Calculated properties

| compound | symmetry | method | result |
|---|---|---|---|
| TaTe₂Cl₂ | No. 12 | r2SCAN with spin–orbit coupling | valence spin splitting 0.00 meV; valence spin splitting coefficient α 0.00 eV Å; conduction spin splitting 0.00 meV; conduction spin splitting coefficient α 0.00 eV Å |
| NiCo3Cr8S16 | R3m | r2SCAN | hole mass (in the ab plane) 5.6 m_e; hole mass (along c) 6.1 m_e |